First-principles data

KIn3As2Te2 (P-4m2); PET-OMat-S (machine-learned potential) (remark: without LO-TO splitting); highest zone-center phonon frequency: 203 cm-1
hexagonal close-packed Pt; DFT-PBEsol (remark: without LO-TO splitting); highest zone-center phonon frequency: 183 cm-1
Ba2Cd2As2O (I4/mmm), on the lattice of Ba2Mg2As2O; DFT (r2SCAN) (remark: without LO-TO splitting); highest zone-center phonon frequency: 455 cm-1
In2PAs (R3m); GFN1-xTB (tight binding) (remark: without LO-TO splitting); highest zone-center phonon frequency: 340 cm-1
Sn2GeSi5 (P3m1); DFT-PBEsol (remark: without LO-TO splitting); highest zone-center phonon frequency: 450 cm-1
BeZn4S4Te (R3m), -3.6% [11-20] uniaxial strain, lateral dimensions fixed; PET-MAD-S 1.6 (machine-learned potential) (remark: without LO-TO splitting); highest zone-center phonon frequency: 625 cm-1
Ga2Al5As5Bi2 (R3m); DFT-PBEsol (remark: without LO-TO splitting); highest zone-center phonon frequency: 356 cm-1
VNi (P2_1/m), +1.6% [010] uniaxial strain, lateral dimensions fixed; SevenNet-l3i5 (machine-learned potential) (remark: without LO-TO splitting); highest zone-center phonon frequency: 263 cm-1
Y3GaO6 (Cmc2_1), at a pressure of 8 GPa; DFT-PBEsol (remark: without LO-TO splitting); highest zone-center phonon frequency: 686 cm-1
BeZn4SeTe4 (Imm2); DFT (r2SCAN) (remark: without LO-TO splitting); highest zone-center phonon frequency: 439 cm-1
RhGaBr6 (C2); HSE06+D3 (remark: without LO-TO splitting); highest zone-center phonon frequency: 272 cm-1
Sr3PBr3 (Pm-3m); DFT-PBEsol (remark: without LO-TO splitting); highest zone-center phonon frequency: 191 cm-1
AuAlS2 (Pccm); MACE-MPA-0+D3(BJ) (machine-learned potential) (remark: without LO-TO splitting); highest zone-center phonon frequency: 484 cm-1
LiGeNO (Pmmn); DFT (r2SCAN) (remark: without LO-TO splitting); highest zone-center phonon frequency: 768 cm-1
KCuSe (Cmcm); r2SCAN+D3(BJ)-ATM (remark: without LO-TO splitting); highest zone-center phonon frequency: 332 cm-1
Sn3TeSe5 (R3), under biaxial strain of +1.5% in the (0001) plane; rVV10 (remark: without LO-TO splitting); highest zone-center phonon frequency: 201 cm-1
Ag2Ga2SSe3 (C2), +1.6% (001) biaxial strain, out-of-plane dimension fixed; SevenNet-0 (machine-learned potential) (remark: without LO-TO splitting); highest zone-center phonon frequency: 280 cm-1
AlB2-type NbB2, shear strain of +1.2% between the [11-20] and [0001] directions; DFT (r2SCAN) (remark: without LO-TO splitting); highest zone-center phonon frequency: 796 cm-1
Cd3ZnTe4 (Pmm2); Stillinger-Weber (force field) (remark: without LO-TO splitting); highest zone-center phonon frequency: 258 cm-1
Cd2Al2Se5 (P-3m1); PBEsol+D3(BJ) (remark: without LO-TO splitting); highest zone-center phonon frequency: 464 cm-1
ZrGe (Cmcm), +3% biaxial strain in the (001) plane, other dimensions held; DFT-PBEsol (remark: without LO-TO splitting); highest zone-center phonon frequency: 234 cm-1
Ca2VO4 (I4/mmm), on the lattice of Sr2VO4; DFT-PBEsol (remark: without LO-TO splitting); highest zone-center phonon frequency: 563 cm-1
chalcopyrite MgGeP2, uniaxially strained by +1.6% along [001]; DFT-PBEsol (remark: without LO-TO splitting); highest zone-center phonon frequency: 380 cm-1
Ni2Ge (P6_3/mmc), under biaxial strain of +1% in the (0001) plane; DFT (r2SCAN) (remark: without LO-TO splitting); highest zone-center phonon frequency: 281 cm-1